Calculated properties

An O atom (in C9H17N2O3Zr; bonded to O and C; one of 2 alike) of the adsorbed product of the step O-Zr(C5H5)(NMe2)2* + O3 → O-Zr(NMe2)2(C5H5O3)* (earlier: ZrCp(NMe2)3 binds at O-H and loses NMe2 as HNMe2) on OH-terminated m-ZrO2(-111) (4.5 bridging OH nm⁻²) (θ = 0.75 nm⁻²) was studied in r2SCAN ΔSCF on r2SCAN+rVV10 geometries (remark: not checked against measurements; the product may have lower forms; less sure, as electrons probably drifted into a level that the hole pulls down), where its O 1s CLS vs. O-bonded O in gas-phase O3 equals -3.68 eV and its final-state term of the O 1s CLS (ref. O bound to O in gas-phase O3) equals -2.04 eV.
The reaction 1/2 H2(g) → H(surface) on initially clean Ge(100)-p(2×2) with buckled dimers after adsorption of 1.6 H atoms per nm² (surface area of 1.28 nm² per cell) was studied in (RPA+rSE)@PBEsol//r2SCAN+rVV10 (remark: r2SCAN+rVV10 missed its lab check on metals), where its average reaction energy from zero to this coverage equals -0.56 eV.
Within LC-ωPBE-D3(BJ)/SMD//B3LYP-D4 with no outer waters, the reaction [RhCl4(H2O)2]⁻ + Cl⁻ ⇌ [RhCl5(H2O)]²⁻ + H2O in aqueous solution (remark: the same calculation in ωB97M-V/SMD missed its lab check; the method's mean absolute error on like measurements is 8.8 log units) is found to have a log₁₀ K_bind (25 °C) of 2.8.
Within r²SCAN, cubic W (space group No. 229) (uniaxial strain ε_zz, z ⊥ (100), ε_xx = ε_yy = ε_xy = 0) (remark: past the first instability in r2SCAN) is found to have a volume change at 18% tensile strain of 18.0 %, a volume change at 21% tensile strain of 21.0 %, a volume change at 24% tensile strain of 24.0 %, a volume change at 27% tensile strain of 27.0 %, a volume change at 30% tensile strain of 30.0 % and a volume change at 33% tensile strain of 33.0 %.
the dissociation step *CCCHCC → *CCHCC + *C on the (10-11) facet of Ru was studied in rev-vdW-DF2, where its TS bond distance of the cleaving C–C bond equals 1.92 Å, its ν_imag of the transition state (magnitude, slab frozen) equals 320 cm^-1, its q_Bader(ads) at the TS equals -1.66 e and its ΔE_ZPE‡ for the forward reaction equals -0.05 eV.
gaseous BMe3(NCMe)⁺ (doublet, cation of: (acetonitrile)trimethylboron) was studied in ωB97X-D3(BJ), where its charge on the B atom from Hirshfeld population analysis (HPA) equals 0.19 e, its min. Hirshfeld charge per Me ligand equals 0.01 e, its most positive methyl ligand charge (Hirshfeld) equals 0.26 e, its Hirshfeld charge on the acetonitrile ligand equals 0.52 e, its Hirshfeld spin density on B equals 0.15 and its lowest Hirshfeld ligand spin population ρ_s(CH3) equals 0.07.
Within LAK on r2SCAN geometries, an O atom (neighbours Ga at 1.82 Å (which has 3 O), Ga at 1.85 Å (4 O), Zn at 1.95 Å (4 O); 3.03 Å from the defect) at an O vacancy (charge +1; the missing O was bonded to 2 In and 2 Ga; nearest metals Ga at 1.9 Å, In at 2.3 Å, Ga at 2.5 Å, In at 2.8 Å and In at 3.6 Å) in non-crystalline In–Ga–Zn oxide with [In]:[Ga]:[Zn] = 2:3:1 (remark: not checked against measurements; a learned potential made the glass; it may ionize in a larger cell; this form is never the stable one in HSE06) is found to have a ¹⁷O isotropic hyperfine coupling constant of -36.1 MHz, a ¹⁷O HFC tensor principal value of least magnitude of -28.3 MHz, a ¹⁷O hyperfine coupling A_yy (intermediate-magnitude principal value) of -28.4 MHz and a largest-magnitude ¹⁷O A-tensor principal component of -51.7 MHz.
An In atom (bonded to 5 O; 2.62 Å from the defect) at interstitial H (charge -1; as a hydroxyl; nearest metals Ga at 2.3 Å, Ga at 2.4 Å, Zn at 2.4 Å, In at 2.6 Å and Zn at 2.7 Å) in InGaZnO4 (amorphous) was studied in HSE06 on r2SCAN geometries (remark: such values missed their lab check, which had only other elements; a learned potential made the glass; it may ionize in a larger cell; metals trap two of the electrons, and in HSE06 such forms are almost never as stable as charge +1; includes a lasting rearrangement of the glass), where its C_Q(¹¹⁵In) equals 231 MHz.
The reaction Zn (adatom) + Al (top layer) → Zn (top layer) + Al (adatom) (an adatom's exchange into the top layer) on clean AlN(10-10) (1.23 nm² cell) was studied in r2SCAN+rVV10, where its zero-point correction to the activation barrier equals -0.04 eV and its zero-point vibrational energy (ZPVE) correction to the reaction energy equals -0.01 eV.
a cluster of 6 molybdenum atoms on an octahedrally coordinated (1T) SnS2 monolayer (minimum-energy configuration found, non-reacted with the surface) was studied in HSE06+D3(BJ)//r2SCAN+rVV10 (remark: the same calculation in r2SCAN+rVV10 missed its lab check; rests on an intact structure that is metastable against reacting with the surface), where its per-atom dissociation energy of the supported cluster into isolated adatoms equals 0.10 eV, its average energy per atom needed to remove all atoms of the cluster from the surface to vacuum as free atoms equals 3.93 eV and its E_4 + E_2 − E_N (adsorbed clusters, N the total number of atoms) equals 1.49 eV.
Within r2SCAN+rVV10, Gd,Ti-codoped polar orthorhombic (Pca2_1) HfO2 with Gd on 6.25% and Ti on 3.12% of the cation sites and compensating vacancies on 1.56% of the O sites (stress-free, one Hf29Gd2TiO63 SQS, homogeneous ferroelectric reversal along the tetragonal-mediated path) (remark: the tetragonal structure is distorted; 4f levels left out) is found to have a transition-state cell volume normalised by the number of cation sites of 33.61 Å^3 and a calculated band-gap energy (at the transition state) of 3.86 eV.
tailed-C7 adsorbed on Rh(111) (tailed-C7: a ring of six bare carbon atoms with a seventh on it) was studied in RPBE//rev-vdW-DF2 (remark: the same calculation in rev-vdW-DF2 missed its lab check), where its ΔE_f [CH4(g)/H2(g) reference] equals 15.42 eV.